Si vacancy near the SiO2/4H-SiC(11-20) interface, interface 2, site 0.7 Å inside 4H-SiC, with 3 C and 1 O nearest neighbours bonded / HSE (remark: one site in one model; a metastable level; the defect moves or rebonds away from this site; includes a wider rearrangement of the stack; its rebonding leaves an atom further out short of a bond; a broken-symmetry spin state; this method missed its lab check) / (+1/0) charge transition level above the VBM of 4H-SiC 2.94 eV / EC − ε(+1/0) of 4H-SiC 0.20 eV / E(+1/0) − EV, with EV of amorphous SiO2 5.04 eV / Ec − E(+1/0), amorphous SiO2 2.43 eV / (0/-1) charge transition level above the VBM of 4H-SiC 1.68 eV / EC − ε(0/-1) of 4H-SiC 1.46 eV